| compound | space group | theory | compression modulus [GPa] | measured |
|---|---|---|---|---|
| Sc4Al3Ru intermetallic | Im-3m | optB86b-vdW | 98 | - |
| Cu2S (copper(I) sulfide) | Cmcm | r2SCAN+D3(BJ) | 62 | - |
| ordered ZnS0.5Se0.5 | P-4m2 | PET-OMAD-S (machine-learned potential) | 69 | - |
| bcc tungsten | - | WC | 324 | bulk modulus = 323 GPa (bcc) |
| B2 NiMn | Pm-3m | PET-OMat-S (machine-learned potential) | 162 | - |
| ordered ZnS0.4Se0.4Te0.2 | Imm2 | SevenNet-l3i5 (machine-learned potential) | 59 | - |
| hexagonal diamond tin | P6_3/mmc | GFN1-xTB (tight binding) | 58 | Sn (I41/amd): bulk modulus = 58.2 GPa (cast) |
| hcp Hf | P63/mmc | GGA-PBE | 109 | bulk modulus = 109 GPa (hcp, polycrystal, 298 K) |